crystal, symmetry, theory, mean high-frequency relative permittivity, n∞ (orientational average)
Ag2Al2S3Te, C2, r2SCAN, 5.887, 2.426